Crystal	Space group	Case	Method	Remark	Result
Sc₇InN₈	Pmmm	carbon atom occupying a nitrogen lattice site (site 2 of 5), site fraction 1/16	HSE06	doubtful	computed maximum bandgap in the neighbourhood of the Fermi energy 0.758 eV; M_tot per cell 0.000 μ_B; maximum site-projected spin moment 0.000 μ_B
ZrNiSi	Imm2	(100) surface, 3.9 Å film	MS1	-	density of states within about 0.2 eV of the Fermi energy 1.022 states/eV per atom
PtGaSi	P4/nmm	neutral silicon antisite on the gallium site, 24-atom host supercell, chemical potentials taken from the elemental phases	r2SCAN+rVV10+SOC	-	E_f 0.2 eV
(100) ScNi₂Al₂ surface	P4/nmm	d_slab = 5.7 Å	SevenNet-0 (machine-learned potential)	-	specific surface energy 1.4 J m-2
Bi₂OS₂	Cmme	arsenic atom occupying a sulfur lattice site (4-fold site), site fraction 1/12	rVV10	-	unit-cell edge length a 5.685 angstrom; unit-cell parameter b 5.668 angstrom; unit-cell parameter c 14.24 angstrom; average distance from the dopant site to its 4 nearest neighbors 2.926 angstrom; relative change in mean atomic volume 0.810 %
MgSc4PtCu2	R-3m	neutral Sc vacancy (8-fold site), 32-atom cell, from the pure elements	r2SCAN+SOC	doubtful: it includes the strain energy of another functional's geometry	E_f 1.7 eV
CaCuSb	P6₃/mmc	tellurium atom occupying an antimony lattice site, site fraction 1/8	r2SCAN	-	density of states within about 0.4 eV of the Fermi energy 0.324 states/eV per atom
In₂SiS₂Se	P1̄	two-dimensional structure, number of layers: 1	r2SCAN+rVV10	-	electron band mass 0.65 m0
Sc₂Ge	P4/nmm	-	MACE-MPA-0 (machine-learned potential)	-	lowest Γ-point phonon frequency excluding acoustic modes (imaginary reported as negative) 96.45 cm⁻¹
In₂MnHf₂S₆	C2/m	-	r2SCAN	-	formation enthalpy -1.3 eV per atom
IrRh₃Al₁₂	Imm2	-	r2SCAN	-	average bond length from Rh to its 11 closest atoms 2.655 angstrom
ScAgCuAl	F4̄3m	neutral silver antisite on the aluminum site, 32-atom host supercell	MS-B86bl	-	density of states within about 0.4 eV of the Fermi energy 0.428 states/eV per atom
CsCuSe₄	P2₁2₁2₁	neutral missing cesium atom, 48-atom host supercell	HSE06	doubtful	computed maximum bandgap in the neighbourhood of the Fermi energy 1.105 eV
Sr₃Pt₄Ga₇	P1̄	-	MS1	-	density of states within about 0.4 eV of the Fermi energy 0.417 states/eV per atom
(112̄0) Co₂Pd₂Ni surface	R3m	d_slab = 6.5 Å	HSE12s	doubtful: the run may have ended in a false, metastable or unconverged electronic or spin state	magnetic moment 1.1 Bohr magnetons per atom
Si₆C₅Ge	Pm	nitrogen atom occupying a carbon lattice site (site 3 of 5), site fraction 1/10	SG4	doubtful: it includes the strain energy of another functional's geometry	substitutional energy -0.4 eV
(010) Cd₂ZnTe₃ surface	Cc	d_slab = 6.7 Å	PBEsol	-	specific surface energy 0.3 J m-2
FePd₂Ni₇	P2/m	indium atom occupying a palladium lattice site, site fraction 1/6	PBEsol	-	density of states within about 0.4 eV of the Fermi energy 1.217 states/eV per atom; spin polarization near the Fermi level -54.94 %; M_tot per cell 21.95 μ_B; maximum site-projected spin moment 2.787 μ_B
ZnSiO3	Ibam	Mn substituting for Zn, 1 in 8	HSE06	-	computed maximum bandgap in the neighbourhood of the Fermi energy 4.165 eV; computed E_LUMO − E_HOMO 4.165 eV; M_tot per cell 5 μ_B; maximum site-projected spin moment 4.261 μ_B
SnGe₁₂Si	R3m	neutral missing germanium atom (site 9 of 12), 42-atom host supercell, chemical potentials taken from the elemental phases	HSE06	doubtful: it includes the strain energy of another functional's geometry	E_f 3.2 eV
RbCu₂Br₃	Cmcm	sulfur atom occupying a bromine lattice site (4-fold site), site fraction 1/12	r2SCAN+D3(BJ)	-	substitutional energy 0.4 eV
In₃GaAs₄	Cm	lead atom occupying a gallium lattice site (site 1 of 2), site fraction 1/6	SOGGA11	doubtful	M_tot per cell 0.107 μ_B; maximum site-projected spin moment 0.014 μ_B
NbMo₃C₂N₂	P6̄m2	neutral missing molybdenum atom (next to 6 C), 32-atom host supercell	LDA	-	density of states within about 0.4 eV of the Fermi energy 0.377 states/eV per atom
TiNbMoZn	P4mm	-	BEEF-vdW	doubtful: it includes the strain energy of another functional's geometry	formation enthalpy -0.1 eV per atom